Simulation summary

crystal & symmetry & theory & formation energy [eV/atom] \\
\hline
Na2Ga4Th4N5 & P-3m1 & r2SCAN+rVV10 & -1.01 \\
As7Mg6Ni16 & Fm-3m & DFT (r2SCAN) & -0.34 \\
Al12Zn & R-3 & DFT (r2SCAN) & 0.01 \\
Ag2Ru2Sc2Zr & I4/mmm & DFT (r2SCAN) & -0.53 \\
Li2Cr2O7 (lithium bichromate) & C2/c & r2SCAN+rVV10 & -2.00 \\
Cs2MgSn & Cmcm & DFT (r2SCAN) & -0.21 \\
Rh2SnTe & P21/m & r2SCAN+rVV10 & -0.45 \\
GdO(OH) & P21/m & DFT (r2SCAN) & -2.78 \\